Simulation summary

crystal, symmetry, functional, result
VSe4, C2/c, r²SCAN+rVV10, nearest neighbours (Se–Se) 2.30 Å; nearest neighbours (V–Se) 2.53 Å
Cu₆GeWS₈, P6₃mc, r2SCAN, nearest neighbours (Ge–S) 2.25 Å; nearest neighbours (W–S) 2.25 Å; nearest neighbours (Cu–S) 2.28 Å
LaPd₂O₄, I4₁/a, r2SCAN, nearest neighbours (Pd–O) 2.00 Å; nearest neighbours (La–O) 2.47 Å
ZnIr₂S₄, Fd3̄m, r2SCAN, nearest neighbours (Ir–S) 2.37 Å; nearest neighbours (Zn–S) 2.39 Å
Zn3CrN4, Pmn21, r2SCAN, nearest neighbours (Cr–N) 1.72 Å; nearest neighbours (Zn–N) 2.01 Å
HfTa5C5, C2/m, r2SCAN, nearest neighbours (Ta–C) 2.14 Å; nearest neighbours (Hf–C) 2.24 Å
Sr₃Sn₂MoO₉, C2/m, r²SCAN+U, nearest neighbours (Mo–O) 1.99 Å; nearest neighbours (Sn–O) 2.02 Å; nearest neighbours (Sr–O) 2.62 Å
BaLuCuFeO₅, P4mm, r²SCAN+U, nearest neighbours (Fe–O) 1.85 Å; nearest neighbours (Cu–O) 1.92 Å; nearest neighbours (Lu–O) 2.33 Å; nearest neighbours (Ba–O) 2.75 Å
NbAs, I4₁md, r2SCAN, nearest neighbours (Nb–As) 2.62 Å
Sr₈Mn₂FeN₈, C2/m, r2SCAN, nearest neighbours (Mn–N) 1.70 Å; nearest neighbours (Fe–N) 1.83 Å; nearest neighbours (Sr–N) 2.51 Å
Mn₃Si₂Te₆, P3̄1c, r²SCAN+rVV10, nearest neighbours (Si–Si) 2.32 Å; nearest neighbours (Si–Te) 2.51 Å; nearest neighbours (Mn–Te) 2.88 Å
Zn₂(SeO₃)F₂, Pnma, r2SCAN, nearest neighbours (Se–O) 1.70 Å; nearest neighbours (Zn–O) 2.03 Å; nearest neighbours (Zn–F) 2.06 Å
HfTaN, P4/nmm, r2SCAN, nearest neighbours (Ta–N) 2.16 Å; nearest neighbours (Hf–N) 2.19 Å
RbSm(CO3)2, C2/c, r2SCAN, nearest neighbours (C–O) 1.27 Å; nearest neighbours (Sm–O) 2.35 Å; nearest neighbours (Rb–O) 2.88 Å
Pd₂O₂F₃, C2/c, r2SCAN, nearest neighbours (Pd–O) 1.98 Å; nearest neighbours (Pd–F) 2.02 Å
Na₂PtO₂, Immm, r2SCAN, nearest neighbours (Pt–O) 2.05 Å; nearest neighbours (Na–O) 2.31 Å
KGd(CO3)2, C2/c, r2SCAN, nearest neighbours (C–O) 1.27 Å; nearest neighbours (Gd–O) 2.31 Å; nearest neighbours (K–O) 2.80 Å
AgAlSi₃O₈, P1̄, r2SCAN, nearest neighbours (Si–O) 1.60 Å; nearest neighbours (Al–O) 1.74 Å; nearest neighbours (Ag–O) 2.37 Å
CsAgF3, I4/mcm, r2SCAN, nearest neighbours (Ag–F) 2.08 Å; nearest neighbours (Cs–F) 3.14 Å
ordered Hg₀.₅Cd₀.₅Se, Cm, r²SCAN+rVV10, nearest neighbours (Cd–Se) 2.64 Å; nearest neighbours (Hg–Se) 2.66 Å
CdBeTe₂, Pna2₁, r²SCAN+rVV10, nearest neighbours (Be–Te) 2.44 Å; nearest neighbours (Cd–Te) 2.81 Å
Sc2SnTe4, C2/m, r²SCAN+rVV10, nearest neighbours (Sc–Te) 2.88 Å; nearest neighbours (Sn–Te) 3.15 Å
CsNiI₃, P6₃/mmc, r²SCAN+U+rVV10, nearest neighbours (Ni–I) 2.78 Å; nearest neighbours (Cs–I) 3.99 Å
Ca₃FeN₃, P6₃/m, r2SCAN, nearest neighbours (Fe–N) 1.76 Å; nearest neighbours (Ca–N) 2.44 Å